| Crystal | Symmetry | Method | Remark | Theoretical E$_{gap}$ [eV] | experiment |
|---|---|---|---|---|---|
| orthorhombic Cs$_4$MnFe$_3$O$_8$ | No. 18 | HSE06 | - | 2.75 | - |
| tetragonal ReFe | No. 129 | r2SCAN | - | 0.00 | - |
| MgB4O7 | Cmcm | HSE06 | - | 8.99 | - |
| hexagonal ZnMoN$_2$ | No. 187 | HSE06 | - | 0.47 | - |
| trigonal DyAl$_2$PBr$_6$ | No. 143 | r2SCAN+rVV10 | 4f levels left out | 0.23 | - |
| monoclinic TaWCo$_4$B$_2$ | No. 11 | r2SCAN | - | 0.00 | - |
| hexagonal Bi$_2$CrS$_4$ | No. 194 | r2SCAN+rVV10 | - | 0.00 | - |
| monoclinic BiSb$_2$Se$_5$ | No. 12 | r2SCAN+rVV10 | - | 0.68 | - |
| FeSnSe3 | I-4m2 | r2SCAN+rVV10 | - | 0.00 | - |
| orthorhombic Mn$_3$Co$_2$Ge$_5$ | No. 65 | r2SCAN | - | 0.00 | - |
| tetragonal Ac$_8$Ru$_4$O$_{19}$ | No. 81 | PBEsol | - | 0.32 | - |
| K3Na(SeS)(CO3) | P31m | r2SCAN | - | 2.12 | - |
| tetragonal Ni$_2$N | No. 123 | r2SCAN | - | 0.00 | - |
| monoclinic RaRhCuH$_6$ | No. 12 | r2SCAN | - | 1.43 | - |
| monoclinic Ta$_2$NbO$_8$ | No. 12 | r2SCANh | - | 3.55 | - |
| Y3NiO6 | R-3 | r2SCAN+U | - | 1.13 | - |
| monoclinic YW$_2$O$_6$ | No. 12 | r2SCAN+U | - | 0.00 | - |
| rhombohedral In$_3$As$_4$Br$_9$ | No. 160 | HSE06 | - | 1.69 | - |
| rhombohedral Li$_2$BeTc$_4$N$_8$ | No. 166 | r2SCANh | - | 0.75 | - |
| wurtzite AlN | - | GW (G0W0@r2SCAN) | - | 6.40 | band gap 6.2 eV (2H, direct) |
| orthorhombic CaB$_2$C$_2$ | No. 64 | HSE06 | - | 1.01 | - |
| tetragonal SrLa$_2$Al$_2$SiO$_9$ | No. 139 | HSE06 | - | 5.38 | - |
| tetragonal Mg$_2$Zn$_2$SiN$_4$ | No. 121 | r2SCAN | - | 1.84 | - |
| triclinic Li$_2$Mn(CO$_3$)$_2$(O$_2$) | No. 2 | r2SCANh | - | 2.33 | - |